Simulation summary

Task: estimate the GGA-PBEsol result for tetragonal (P42/nmc) HfO2 with In on 18.8% of the cation sites and compensating vacancies on 4.69% of the O sites (stress-free, one quasi-random Hf26In6O61 cell) (remark: not checked against measurements; the tetragonal cell is distorted, and is tetragonal only on average).
Answer: shortest cell edge in the pseudocubic setting 5.083 Å, intermediate axis length of the pseudocubic unit cell 5.101 Å and longest pseudocubic lattice parameter 5.108 Å

Q: What does GGA-PBEsol give for Mg-substituted Pbca HfO$_2$ (antipolar orthorhombic), Mg/(all cations) = 3.12%, compensating O vacancy site fraction = 1.56% (-3% biaxial strain relative to the polar phase's (001) plane, lowest-energy orientation for this phase, one Hf$_{31}$MgO$_{63}$ SQS cell) (remark: not checked against measurements)?
A: The shortest cell edge in the pseudocubic setting is 4.865 Å, the intermediate axis length of the pseudocubic unit cell is 5.064 Å and the longest pseudocubic lattice parameter is 5.260 Å.

Q: What does GGA-PBEsol give for lanthanum and niobium co-doped ZrO$_2$, monoclinic P21/c polymorph, 6.25% and 6.25% of cation sites respectively (0% biaxial strain relative to the polar phase's (001) plane, lowest-energy orientation for this phase, one Zr$_{28}$La$_2$Nb$_2$O$_{64}$ SQS cell) (remark: not checked against measurements)?
A: The shortest cell edge in the pseudocubic setting is 5.086 Å, the intermediate axis length of the pseudocubic unit cell is 5.278 Å and the longest pseudocubic lattice parameter is 5.304 Å.

Task: estimate the GGA-PBEsol result for Sc-substituted Pbca Hf$_{0.5}$Zr$_{0.5}$O$_2$ (antipolar orthorhombic), Sc/(all cations) = 6.25%, compensating O vacancy site fraction = 1.56% (0% biaxial strain relative to the polar phase's (001) plane, lowest-energy orientation for this phase, one Hf$_{15}$Zr$_{15}$Sc$_2$O$_{63}$ SQS cell) (remark: not checked against measurements).
Answer: shortest cell edge in the pseudocubic setting 5.017 Å, intermediate axis length of the pseudocubic unit cell 5.034 Å and longest pseudocubic lattice parameter 5.233 Å

Task: estimate the GGA-PBEsol result for tetragonal (P42/nmc) ZrO2 with Sc on 12.5% of the cation sites and F on 6.25% of the anion sites (stress-free, one quasi-random Zr28Sc4O60F4 cell) (remark: not checked against measurements; the tetragonal cell is distorted, and is tetragonal only on average).
Answer: shortest cell edge in the pseudocubic setting 5.076 Å, intermediate axis length of the pseudocubic unit cell 5.083 Å and longest pseudocubic lattice parameter 5.197 Å

Task: estimate the r2SCAN+rVV10 result for tetragonal P42/nmc Hf$_{0.5}$Zr$_{0.5}$O$_2$ with Ce substituting 6.25% of the cations (-1% biaxial strain relative to the polar phase's (001) plane, lowest-energy orientation for this phase, one Hf$_{15}$Zr$_{15}$Ce$_2$O$_{64}$ SQS cell) (remark: not checked against measurements).
Answer: shortest cell edge in the pseudocubic setting 5.016 Å, intermediate axis length of the pseudocubic unit cell 5.108 Å and longest pseudocubic lattice parameter 5.218 Å

Q: What does r2SCAN+rVV10 give for vacancy-compensated Mg-doped Hf$_{0.5}$Zr$_{0.5}$O$_2$ (monoclinic, P21/c) with 3.12% Mg on cation sites and 1.56% vacancies on O sites (+3% biaxial strain relative to the polar phase's (111) plane, lowest-energy orientation for this phase, one Zr$_{16}$Hf$_{15}$MgO$_{63}$ SQS cell) (remark: not checked against measurements)?
A: The shortest cell edge in the pseudocubic setting is 4.985 Å, the intermediate axis length of the pseudocubic unit cell is 5.140 Å and the longest pseudocubic lattice parameter is 5.339 Å.

Q: What does GGA-PBEsol give for non-polar orthorhombic (Pbcn) HfO2 with Sr on 3.12% of the cation sites and compensating vacancies on 1.56% of the O sites (stress-free, one quasi-random Hf31SrO63 cell) (remark: not checked against measurements)?
A: The shortest cell edge in the pseudocubic setting is 4.935 Å, the intermediate axis length of the pseudocubic unit cell is 5.203 Å and the longest pseudocubic lattice parameter is 5.676 Å.

Task: estimate the GGA-PBEsol result for ZrO$_2$ (Pca2₁) (film constrained in plane to the (001) net of the polar phase, biaxially strained by +2%, in its own energetically favored orientation) (remark: not checked against measurements).
Answer: shortest cell edge in the pseudocubic setting 4.987 Å, intermediate axis length of the pseudocubic unit cell 5.152 Å and longest pseudocubic lattice parameter 5.362 Å

Task: estimate the GGA-PBEsol result for Pbcn-phase HfO$_2$ with Ge substituting 25% of the cations (0 GPa, Hf$_{24}$Ge$_8$O$_{64}$ quasirandom supercell, single configuration) (remark: not checked against measurements).
Answer: shortest cell edge in the pseudocubic setting 4.818 Å, intermediate axis length of the pseudocubic unit cell 5.069 Å and longest pseudocubic lattice parameter 5.561 Å

Task: estimate the r²SCAN result for Pca2₁ Hf$_{0.5}$Zr$_{0.5}$O$_2$ with 6.25% Ge on the cation sites (+1% biaxial strain relative to the polar phase's (001) plane, lowest-energy orientation for this phase, one Hf$_{15}$Zr$_{15}$Ge$_2$O$_{64}$ SQS cell) (remark: not checked against measurements).
Answer: shortest cell edge in the pseudocubic setting 5.009 Å, intermediate axis length of the pseudocubic unit cell 5.079 Å and longest pseudocubic lattice parameter 5.355 Å

Q: What does DFT-LDA give for monoclinic (P21/c) Hf0.25Zr0.75O2 with Sc on 6.25% of the cation sites and compensating vacancies on 1.56% of the O sites (stress-free, one quasi-random Zr23Hf7Sc2O63 cell) (remark: not checked against measurements)?
A: The shortest cell edge in the pseudocubic setting is 5.082 Å, the intermediate axis length of the pseudocubic unit cell is 5.161 Å and the longest pseudocubic lattice parameter is 5.235 Å.

Task: estimate the GGA-PBEsol result for charge-compensated Zn-doped tetragonal Hf$_{0.5}$Zr$_{0.5}$O$_2$ (P42/nmc) with Zn on 9.38% of cation sites and vacancies on 4.69% of O sites (0 GPa, Zr$_{15}$Hf$_{14}$Zn$_3$O$_{61}$ quasirandom supercell, single configuration) (remark: not checked against measurements; the tetragonal cell is distorted, and is tetragonal only on average).
Answer: shortest cell edge in the pseudocubic setting 5.059 Å, intermediate axis length of the pseudocubic unit cell 5.106 Å and longest pseudocubic lattice parameter 5.119 Å

Task: estimate the GGA-PBEsol result for vacancy-compensated Mg-doped Hf$_{0.5}$Zr$_{0.5}$O$_2$ (monoclinic, P21/c) with 6.25% Mg on cation sites and 3.12% vacancies on O sites (0% biaxial strain relative to the polar phase's (001) plane, lowest-energy orientation for this phase, one Hf$_{15}$Zr$_{15}$Mg$_2$O$_{62}$ SQS cell) (remark: not checked against measurements).
Answer: shortest cell edge in the pseudocubic setting 5.040 Å, intermediate axis length of the pseudocubic unit cell 5.214 Å and longest pseudocubic lattice parameter 5.280 Å

Q: What does GGA-PBEsol give for antipolar orthorhombic (Pbca) ZrO2 with Al on 12.5% of the cation sites and F on 6.25% of the anion sites (stress-free, one quasi-random Zr28Al4O60F4 cell) (remark: not checked against measurements)?
A: The shortest cell edge in the pseudocubic setting is 5.015 Å, the intermediate axis length of the pseudocubic unit cell is 5.054 Å and the longest pseudocubic lattice parameter is 5.226 Å.

Task: estimate the r2SCAN+rVV10 result for monoclinic (P21/c) Hf0.5Zr0.5O2 with La on 6.25% of the cation sites and compensating vacancies on 1.56% of the O sites (clamped to the polar phase's (001) plane at +3% biaxial strain, in its own lowest orientation, one quasi-random Hf15Zr15La2O63 cell) (remark: not checked against measurements).
Answer: shortest cell edge in the pseudocubic setting 5.122 Å, intermediate axis length of the pseudocubic unit cell 5.218 Å and longest pseudocubic lattice parameter 5.440 Å